DFT results

* α-cristobalite SiO2(101) with a single-silanol density of 4.9 nm⁻², reaction O-SiH2(NHtBu)* + iPrOH → O-SiH2(OiPr)* + tBuNH2 (co-reactant's ligand exchange; following O-H* + SiH2(NHtBu)2 → O-SiH2(NHtBu)* + tBuNH2; the grafted Si is bonded to one O of the surface), cell area 1.63 nm²: transition-state theory on HSE06-D3(BJ)//r2SCAN+rVV10 with a ωB97M-V cluster correction (remark: r2SCAN+rVV10 missed its lab check on barriers; a higher saddle may lie on the way) log10 of the rate constant of crossing the barrier in s⁻¹ (from the adsorbed state, 100 °C) 1.3, log10 of the rate constant of crossing the barrier in s⁻¹ (from the adsorbed state, 200 °C) 3.5, log10 of the rate constant of crossing the barrier in s⁻¹ (from the adsorbed state, 300 °C) 5.0, log10 of the rate constant of crossing the barrier in s⁻¹ (from the adsorbed state, 400 °C) 6.0